DFT results

MgV2TeO7 (P-1); Meep, on r²SCAN with the gap of HSE06; wire-grid extinction ratio at 365 nm: 1.5 dB; wire-grid transmittance at 365 nm: 92 %
Cu<sub>2</sub>Se<sub>5</sub>Sr<sub>2</sub>Zr (C2/m); r²SCAN+rVV10; volume: 23.0 Å³/atom
LiO<sub>6</sub>Ti<sub>3</sub> (Cm), double counting: fixed, bands: r2scan, kelvin: 600; r²SCAN+DMFT at 600 K with a fixed double counting (remark: with mostly assumed scattering); paramagnet's electronic thermal conductivity at 600 K by DMFT: 2.6 W/(m K)
SSb<sub>4</sub>Te<sub>2</sub> (R-3m); r²SCAN+D4; net magnetic moment: 0.00 μB/atom
La5Au2 (C2/c); r²SCAN; phonon-limited resistivity at 300 K along the best direction in r2SCAN: 236.15 μΩ cm
CuO<sub>10</sub>P<sub>2</sub>Ti<sub>2</sub> (P2<sub>1</sub>/c); r²SCANh (remark: the magnetic order is undecided); largest atomic moment: 0.75 μB; magnetisation: 0.07 T; lead of parallel spins over the best other order: 0.0 meV per magnetic atom
N<sub>2</sub>Ti<sub>4</sub>Zn (Cmcm); r²SCAN, from the Fermi surface; mean plasma frequency: 3.02 eV
AsBSi<sub>2</sub> (I-42d); r²SCAN+rVV10; volume: 16.1 Å³/atom